LaNiAl4Ge2 (R-3m), -2% (0001) biaxial strain by DFT-PBEsol -> calculated band gap 0.00 eV
ZnHg4Te5 (R3m) by DFT-HSE06 -> calculated band gap 0.19 eV
RbBiS2 (R3m) by SCAN -> atomic volume 28.8 Å³ per atom
NaLi3Cl3Br (Pm-3m) by MACE-MPA-0+D3(BJ) (machine-learned potential) -> atomic volume 18.5 Å³ per atom
PbZn4SSe4 (R3m) by vdW-DF3-opt1 -> conduction-band effective mass 0.83 m0
GdIr2Si2 (I4/mmm), +2% biaxial strain in the (001) plane by DFT-PBEsol -> atomic volume 16.7 Å³ per atom
ScV2B6 (P6/mmm) by WC -> N(E) within ~0.2 eV of E_F 0.311 states/eV per atom
LiTcF6 (Fm-3m) by DFT-PBEsol -> formation enthalpy -2.28 eV/atom
Tl2CaGeS4 (I-42m) by DFT (LDA) -> lowest optical phonon frequency at Γ (imaginary shown as negative) 31.59 cm-1
Ti6InPb (Pm-3) by PET-OMAD-S (machine-learned potential) -> atomic volume 17.6 Å³ per atom
LaMn2Ge2N (Cmmm), -2% (001) biaxial strain by DFT-PBEsol -> total magnetic moment per atom 0.00 μB/atom
Cs2SrCdCl6 (Fm-3m) by r2SCAN+D3(BJ) -> calculated E_g^dir 5.014 eV
Ti3Si4C7 (R3m) by DFT-PBEsol -> bulk modulus K 195 GPa
TiTa3C2P2 (P3m1), on the lattice of TiV3C2P2 by DFT-HSE06 -> calculated band gap 0.00 eV
LaPtSb (F-43m) by DFT-r2SCAN (remark: without LO-TO splitting) -> ω_max(Γ) 152 cm-1
In4Ge2TeS (I-4) by MACE-MPA-0 (machine-learned potential) -> formation enthalpy -0.18 eV/atom